m-HfO$_2$(001) on a-SiO$_2$, Hf atom (bonded to 6 O at 1.90 to 2.79 Å; 2.4 Å from the defect's centre; 0.9 Å into the monoclinic HfO2 from the interface) at an O vacancy (charge +2; 2.5 Å into the monoclinic HfO2 from the interface) in a stack
functional: r2SCAN ΔSCF on HSE06 geometries
remark: atoms' shifts narrowly missed their lab check; one small model of the interface; the frozen core made Hf's shifts 21% too large in test molecules
core-level Hf 4f binding-energy shift (relative to the same atom without the defect): 0.82 eV

amorphous HfO$_2$ on an amorphous InGa$_3$Zn$_2$O$_8$ substrate, Hf atom (bonded to 6 O at 2.04 to 2.24 Å; 3.4 Å from the defect's centre; at the interface) at an O vacancy with added N (charge +3; spin moment 2 μB; 0.1 Å into the amorphous HfO2 from the interface) in a stack
functional: PBEsol ΔSCF on HSE06 geometries
remark: atoms' shifts narrowly missed their lab check; one small model of the interface; the mean of any spin-split line; includes a wider rearrangement of the stack; atoms move off their sites; the frozen core made Hf's shifts 21% too large in test molecules
core-level Hf 4f binding-energy shift (relative to the mean line inside the amorphous HfO2 without the defect): 0.25 eV

cubic Y$_2$O$_3$, F-Hf pair (F$_\text{O}$–Hf$_\text{Y}$), charge 0, on the Y site with 6 O at 2.25 to 2.33 Å, atom: Hf with 5 O at 2.07 to 2.23 Å, part of the defect
functional: PBEsol ΔSCF on r2SCAN geometries
remark: such values missed their lab check, which had only other elements; the frozen core may make Hf's shifts 10 to 20% too large
core-level Hf 4f binding-energy shift (relative to Hf on Y's site at charge +1): -0.85 eV

HfO2/SiO2 on Si(110), Hf atom (bonded to 6 O at 1.95 to 2.33 Å; 3.3 Å from the defect's centre; 3.3 Å into the amorphous HfO2 from the SiO2/HfO2 interface nearest the channel's lower face) at an O vacancy (charge 0; 4.8 Å into the amorphous HfO2 from the SiO2/HfO2 interface nearest the channel's upper face) in a stack
functional: PBEsol ΔSCF on HSE06 geometries
remark: atoms' shifts narrowly missed their lab check; one small model of the interface; a final state kept from drawing electrons into an empty level; the frozen core made Hf's shifts 21% too large in test molecules
core-level Hf 4f binding-energy shift (relative to the mean line inside the amorphous HfO2 without the defect): -0.04 eV
initial-state part of the Hf 4f shift (relative to the mean line inside the amorphous HfO2 without the defect): 0.10 eV
final-state (screening) part of the Hf 4f shift (relative to the mean line inside the amorphous HfO2 without the defect): -0.14 eV

baddeleyite-type HfO$_2$, Lu-S pair (Lu$_\text{Hf}$–S$_\text{O}$), charge -1, on the O site with 3 Hf at 2.04 to 2.14 Å, atom: Hf with 6 O at 2.05 to 2.28 Å and 1 S at 2.37 Å, 2.4 Å from the defect
functional: r2SCAN ΔSCF
remark: such values missed their lab check, which had only other elements; the frozen core may make Hf's shifts 10 to 20% too large
core-level Hf 4f binding-energy shift (relative to the perfect crystal): -0.47 eV
initial-state part of the Hf 4f shift (relative to the perfect crystal): -0.30 eV
final-state (screening) part of the Hf 4f shift (relative to the perfect crystal): -0.17 eV

ordered Hf$_{0.5}$Zr$_{0.5}$O$_2$ (Pc, monoclinic), La-N pair (La$_\text{Zr}$–N$_\text{O}$), polar orthorhombic phase, Hf and Zr in alternate (001) planes, charge +2, on the O site with 2 Hf at 2.04 to 2.13 Å and 1 Zr at 2.17 Å, atom: Hf with 6 O at 2.08 to 2.22 Å and 1 N at 2.28 Å, 2.2 Å from the defect
functional: PBEsol ΔSCF on r2SCAN geometries
remark: such values missed their lab check, which had only other elements; the frozen core may make Hf's shifts 10 to 20% too large
core-level Hf 4f binding-energy shift (relative to the perfect crystal): 0.19 eV

amorphous HfO$_2$ on an amorphous In$_3$GaZn$_2$O$_8$ substrate, Hf atom (bonded to 6 O at 2.00 to 2.27 Å; 3.1 Å from the defect's centre; 4.4 Å into the amorphous HfO2 from the interface) at an O vacancy (charge +2; 5.5 Å into the amorphous HfO2 from the interface) in a stack
functional: PBEsol ΔSCF on HSE06 geometries
remark: atoms' shifts narrowly missed their lab check; one small model of the interface; includes a wider rearrangement of the stack; atoms move off their sites; the frozen core made Hf's shifts 21% too large in test molecules; not converged with the cell's size
core-level Hf 4f binding-energy shift (relative to the same atom without the defect): 0.63 eV
initial-state part of the Hf 4f shift (relative to the same atom without the defect): 0.66 eV